Calculated properties

formula & space group & case & experimental value & theory & remark & result \\
\hline
Al$_2$InN$_4$Sc & #12 & - & - & PBEsol & - & CBM effective mass 0.57 m₀ \\
La$_2$MgSr & #25 & on the lattice of CaMgLa2 & - & HSEsol & doubtful: it relaxed to a cell whose proportions differ from the given one's by over 8% & mean density of states in a window of roughly ±0.2 eV centred on E$_F$ 0.869 states/eV per atom; mean Fermi velocity ⟨v$_F$⟩ 3.040 10⁵ m/s \\
GaAl2As3 & P31m & - & - & PET-MAD-S 1.6 (machine-learned potential) & - & Voigt–Reuss–Hill shear modulus 39.66 GPa; Young's modulus (Voigt–Reuss–Hill average) 99.58 GPa; elastic stiffness constant C$_{11}$ 126.7 GPa; elastic stiffness constant C$_{12}$ 45.39 GPa; elastic stiffness constant C$_{13}$ 30.00 GPa; elastic stiffness constant C$_{33}$ 146.6 GPa \\
LaInN & P4/nmm & - & - & HSE06 & - & elastic stiffness constant C$_{11}$ 44.98 GPa; elastic stiffness constant C$_{12}$ 51.19 GPa; elastic stiffness constant C$_{13}$ 12.40 GPa; elastic stiffness constant C$_{33}$ 16.54 GPa; elastic stiffness constant C$_{44}$ 3.18 GPa \\
A15 AuNb$_3$ & - & +1.5% biaxial strain in the (111) plane & unstrained AuNb3 (A15, Pm-3n): band gap 0 eV (a metal, no gap) & HSE06 & - & calculated band-gap energy 0.00 eV \\
Sc2NaCuO4 & R-3m & 2 + 2 superlattice & - & r2SCAN & - & ΔE$_f$ -2.74 eV/atom \\
InLu$_2$O$_6$Sn$_3$ & #12 & - & - & HSEsol+SOC & - & volume per atom 15.9 A^3/atom \\
Zn3SSe2 & P3m1 & - & - & r2SCAN+D3(BJ)-ATM & - & volume per atom 21.4 A^3/atom \\